Simulation summary

Measurements on MoS2 (P63/mmc) find a density of 5 g/cm³ (molybdenite) and a cohesive energy of 5.18 eV per atom. We ran r2SCAN+rVV10 on 2H-MoS₂ and found that its density is 4.86 g/cm³, its energy above competing phases is 5 meV/atom and its cohesive energy is 5.04 eV/atom.